First-principles data

| Crystal | Symmetry | Theory | Remark | Result |
|---|---|---|---|---|
| YPt2Ga3 | P6/mmm | PET-MAD-S 1.6 (machine-learned potential) | - | C44 44.43 GPa; polycrystalline Poisson's ratio ν (Hill average) 0.308; longitudinal wave speed c_L in a polycrystal 4.178 km s⁻¹; transverse acoustic velocity v_T in polycrystalline form 2.201 km s⁻¹; Debye temperature (elastic) 282.3 K |
| Be4SeTe3 | P-4m2 | GFN1-xTB (tight binding) | - | C44 75.53 GPa; polycrystalline Poisson's ratio ν (Hill average) 0.219; longitudinal wave speed c_L in a polycrystal 5.720 km s⁻¹; transverse acoustic velocity v_T in polycrystalline form 3.430 km s⁻¹; Debye temperature (elastic) 413.6 K |
| Cd2Mg3STe4 | R3m | PET-MAD-S 1.6+D3(BJ) (machine-learned potential) | - | C44 11.12 GPa; polycrystalline Poisson's ratio ν (Hill average) 0.351; longitudinal wave speed c_L in a polycrystal 3.619 km s⁻¹; transverse acoustic velocity v_T in polycrystalline form 1.732 km s⁻¹; Debye temperature (elastic) 183.5 K |
| Mg7Se2Te5 | R3m | PET-MAD-S 1.6 (machine-learned potential) | - | C44 11.64 GPa; polycrystalline Poisson's ratio ν (Hill average) 0.338; longitudinal wave speed c_L in a polycrystal 3.939 km s⁻¹; transverse acoustic velocity v_T in polycrystalline form 1.947 km s⁻¹; Debye temperature (elastic) 206.1 K |
| W5Al | P4/mmm | PET-OMat-S (machine-learned potential) | - | C44 103.2 GPa; polycrystalline Poisson's ratio ν (Hill average) 0.327; longitudinal wave speed c_L in a polycrystal 4.821 km s⁻¹; transverse acoustic velocity v_T in polycrystalline form 2.446 km s⁻¹; Debye temperature (elastic) 324.7 K |
| Ca2AgSi | Fm-3m | PBEsol | - | C44 40.68 GPa; direction-averaged Drude plasma frequency 4.220 eV; ⟨ρλ⟩ (orientational average) 16.01 10⁻¹⁶ Ω m²; polycrystalline Poisson's ratio ν (Hill average) 0.310 |
| TiCo3Ga4 | P4/mmm | MACE-MPA-0 (machine-learned potential) | - | C44 103.5 GPa; polycrystalline Poisson's ratio ν (Hill average) 0.299; longitudinal wave speed c_L in a polycrystal 5.566 km s⁻¹; transverse acoustic velocity v_T in polycrystalline form 2.981 km s⁻¹; Debye temperature (elastic) 422.5 K |
| RbCsHgTe | F-43m | AM05 | - | C44 11.35 GPa; polycrystalline Poisson's ratio ν (Hill average) 0.286; longitudinal wave speed c_L in a polycrystal 2.119 km s⁻¹; transverse acoustic velocity v_T in polycrystalline form 1.161 km s⁻¹; Debye temperature (elastic) 112.0 K |
| CdZn3S3Se | R3m | SevenNet-l3i5 (machine-learned potential) | - | C44 18.55 GPa; polycrystalline Poisson's ratio ν (Hill average) 0.339; longitudinal wave speed c_L in a polycrystal 4.511 km s⁻¹; transverse acoustic velocity v_T in polycrystalline form 2.229 km s⁻¹; Debye temperature (elastic) 263.7 K |
| Hf2Cu3Ga | R-3m | PET-OMat-S (machine-learned potential) | - | C44 48.69 GPa; polycrystalline Poisson's ratio ν (Hill average) 0.305; longitudinal wave speed c_L in a polycrystal 4.296 km s⁻¹; transverse acoustic velocity v_T in polycrystalline form 2.274 km s⁻¹; Debye temperature (elastic) 304.7 K |
| Fe2Ga3 | P-3m1 | PET-OMat-S (machine-learned potential) | - | C44 39.99 GPa; polycrystalline Poisson's ratio ν (Hill average) 0.312; longitudinal wave speed c_L in a polycrystal 4.729 km s⁻¹; transverse acoustic velocity v_T in polycrystalline form 2.472 km s⁻¹; Debye temperature (elastic) 334.9 K |
| Mg2SbN | R-3m | PET-OMat-S (machine-learned potential) | - | C44 27.99 GPa; polycrystalline Poisson's ratio ν (Hill average) 0.231; longitudinal wave speed c_L in a polycrystal 5.255 km s⁻¹; transverse acoustic velocity v_T in polycrystalline form 3.109 km s⁻¹; Debye temperature (elastic) 397.7 K |
| Lu2Zn2AsSbO2 | P4mm | PET-MAD-S 1.6 (machine-learned potential) | - | C44 20.76 GPa; polycrystalline Poisson's ratio ν (Hill average) 0.311; longitudinal wave speed c_L in a polycrystal 3.844 km s⁻¹; transverse acoustic velocity v_T in polycrystalline form 2.014 km s⁻¹; Debye temperature (elastic) 257.8 K |
| TaAg2Al3 | P4mm | MACE-MPA-0 (machine-learned potential) | doubtful: the cell is unstable against strain in DFT | C44 20.58 GPa; polycrystalline Poisson's ratio ν (Hill average) 0.388; longitudinal wave speed c_L in a polycrystal 4.278 km s⁻¹; transverse acoustic velocity v_T in polycrystalline form 1.833 km s⁻¹; Debye temperature (elastic) 242.1 K |
| Zn4SSe2Te | I-42m | PET-MAD-S 1.6+D3(BJ) (machine-learned potential) | - | C44 40.50 GPa; polycrystalline Poisson's ratio ν (Hill average) 0.295; longitudinal wave speed c_L in a polycrystal 4.381 km s⁻¹; transverse acoustic velocity v_T in polycrystalline form 2.363 km s⁻¹; Debye temperature (elastic) 276.9 K |
| NaLiBe2Sb2 | P-3m1 | MACE-MPA-0 (machine-learned potential) | - | C44 16.85 GPa; polycrystalline Poisson's ratio ν (Hill average) 0.296; longitudinal wave speed c_L in a polycrystal 4.248 km s⁻¹; transverse acoustic velocity v_T in polycrystalline form 2.288 km s⁻¹; Debye temperature (elastic) 282.1 K |